Calculated properties

According to r²SCAN+rVV10, KSrAu2Sb2 (P-3m1, no. 164) has a ΔE_f of -0.7 eV/atom.
According to r²SCAN+rVV10, RbKO (R-3m, no. 166) has a ΔE_f of -1.2 eV/atom.